Computed values

Calculations on P(Si)–Al(Si) in HfSiO4 [I4_1/amd, #141] (charge 0, atom: P with 4 O at 1.54 to 1.55 Å, part of the defect) with DFT (r2SCAN) yield a P Bader charge q (ground state) of 3.75 e.

Calculations on Mg on In's site next to Se on P's site in zinc-blende InP [F-43m] (charge 0) with DFT (r2SCAN) yield a P Bader charge averaged over 3 atoms located 3.1 Å from the center of the defect of -1.06 e, an In Bader charge averaged over 3 atoms located 3.4 Å from the center of the defect of 0.85 e, an In Bader charge averaged over 5 atoms located 4.3 Å from the center of the defect of 0.82 e, an In Bader charge averaged over 3 atoms located 5.2 Å from the center of the defect of 0.82 e and a P Bader charge averaged over 2 atoms located 5.3 Å from the center of the defect of -0.82 e.